Calculated properties

## Al3InAg2 in Fmm2, #42
MACE-MPA-0 (machine-learned potential) results
lowest optical phonon at the zone centre (negative if imaginary): 49.78 cm⁻¹

## LiBiGe2O6 in P4/mmm, at 6 GPa
GGA-PBE results
lowest optical phonon at the zone centre (negative if imaginary): -223.8 cm⁻¹

## TaP in I41md
r²SCAN results
lowest optical phonon at the zone centre (negative if imaginary): 141.8 cm⁻¹

## Cs3PBr6 in Fm-3m, #225
SevenNet-0 (machine-learned potential) results
lowest optical phonon at the zone centre (negative if imaginary): -29.11 cm⁻¹

## SnSi2Ge3 in P3m1, #156, uniaxial [0001] strain of -0.5%
GFN1-xTB (tight binding) results
lowest optical phonon at the zone centre (negative if imaginary): 37.55 cm⁻¹

## TlAgLu2 in Fm-3m, #225, under 6 GPa
rev-vdW-DF2 results
remark: doubtful: the pseudopotential, basis or grid may have caused an error
lowest optical phonon at the zone centre (negative if imaginary): 75.43 cm⁻¹

## fluorite-type cobalt disilicide
GGA-PBE results
lowest optical phonon at the zone centre (negative if imaginary): 325.0 cm⁻¹

## GaInSb2 in P3m1, #156, (0001) plane strained biaxially by -1%
LDA results
lowest optical phonon at the zone centre (negative if imaginary): 30.75 cm⁻¹

## rocksalt tantalum(IV) carbide, +3% axial strain along [001] at fixed cross-section
PET-MAD-S 1.6 (machine-learned potential) results
lowest optical phonon at the zone centre (negative if imaginary): 420.0 cm⁻¹

## RuCo2NiSi8 in Pmmm
GGA-PBEsol results
lowest optical phonon at the zone centre (negative if imaginary): 109.2 cm⁻¹

## β-gallium monosulfide in P6_3/mmc, #194, (0001) plane strained biaxially by -1.5%
PBE+D3 results
lowest optical phonon at the zone centre (negative if imaginary): 21.63 cm⁻¹

## Al10CoTa in R-3, #148
PET-OMat-S (machine-learned potential) results
lowest optical phonon at the zone centre (negative if imaginary): 97.12 cm⁻¹

## NbLi3S4 in P-43m, #215, (001) plane strained biaxially by +1.5%
PET-OMat-S (machine-learned potential) results
lowest optical phonon at the zone centre (negative if imaginary): 91.06 cm⁻¹

## chalcopyrite zinc tin antimonide, +1.6% axial strain along [001] at fixed cross-section
PET-MAD-S 1.6 (machine-learned potential) results
lowest optical phonon at the zone centre (negative if imaginary): 58.91 cm⁻¹

## ScSbSe2Te, sheet
PET-OMat-S (machine-learned potential) results
lowest optical phonon at the zone centre (negative if imaginary): 50.82 cm⁻¹

## cadmium dichloride in R-3m, #166, (0001) plane strained biaxially by +1%
r2SCAN+D3(BJ)-ATM results
lowest optical phonon at the zone centre (negative if imaginary): 133.7 cm⁻¹
mean electronic relative permittivity: 3.234
long-wavelength refractive index (mean over directions): 1.798
birefringence (extraordinary less ordinary index): -0.158
measured: unstrained CdCl2 (R-3m): refractive index 1.714 (at 589 nm, least principal value)

## FeLaSi in P4/nmm, #129, -4.5% axial strain along [001] at fixed cross-section
SevenNet-0 (machine-learned potential) results
lowest optical phonon at the zone centre (negative if imaginary): 70.58 cm⁻¹

## MoWS4 in P-6m2, #187
PBE+D3(BJ) results
lowest optical phonon at the zone centre (negative if imaginary): 33.84 cm⁻¹

## Pt6GeSi2 in P-6
PET-OMat-S (machine-learned potential) results
lowest optical phonon at the zone centre (negative if imaginary): -26.97 cm⁻¹

## NiPdGeSi in Pm, #6
GGA-PBEsol results
lowest optical phonon at the zone centre (negative if imaginary): 112.2 cm⁻¹

## L12 MgAg3 in Pm-3m, #221
PET-OMAD-S (machine-learned potential) results
lowest optical phonon at the zone centre (negative if imaginary): 107.8 cm⁻¹

## Al2Ta3Ti3C4 in P-3m1, #164
MACE-MPA-0 (machine-learned potential) results
lowest optical phonon at the zone centre (negative if imaginary): 60.43 cm⁻¹

## zincblende zinc monosulfide, [001]–[110] shear strain: +0.75%
PET-MAD-S 1.6 (machine-learned potential) results
lowest optical phonon at the zone centre (negative if imaginary): 276.2 cm⁻¹

## Cd6S5Se in P3m1, #156
Stillinger-Weber (force field) results
lowest optical phonon at the zone centre (negative if imaginary): 42.46 cm⁻¹

## MoNi6Si6 in P6/mmm, #191, (0001) plane strained biaxially by +2.4%
MACE-MPA-0 (machine-learned potential) results
lowest optical phonon at the zone centre (negative if imaginary): -67.26 cm⁻¹

## Ti2GaAl in P4/mmm, +0.75% biaxial strain in the (001) plane
MACE-MPA-0 (machine-learned potential) results
lowest optical phonon at the zone centre (negative if imaginary): 143.4 cm⁻¹

## Mg4GeSiO8 in P3m1
PET-OMat-S (machine-learned potential) results
lowest optical phonon at the zone centre (negative if imaginary): 130.8 cm⁻¹

## magnesium silicon nitride in P3m1, #156, +1.5% biaxial strain in (0001), no Poisson relaxation
GGA-PBE results
lowest optical phonon at the zone centre (negative if imaginary): 212.7 cm⁻¹
mean electronic relative permittivity: 4.861
long-wavelength refractive index (mean over directions): 2.205

## CuSrP in P6_3/mmc, #194
GGA-PBEsol results
lowest optical phonon at the zone centre (negative if imaginary): 97.73 cm⁻¹

## Al5Cu4Rh3 in Cmm2, #35
PET-OMat-S (machine-learned potential) results
lowest optical phonon at the zone centre (negative if imaginary): -64.60 cm⁻¹

## SnGe in C2/m, #12, (001) plane strained biaxially by +1.5%
GGA-PBEsol results
lowest optical phonon at the zone centre (negative if imaginary): 42.57 cm⁻¹

## Ta2CN in P-6m2, +2.4% uniaxial strain along [0001], other dimensions held
GGA-PBE results
lowest optical phonon at the zone centre (negative if imaginary): 119.6 cm⁻¹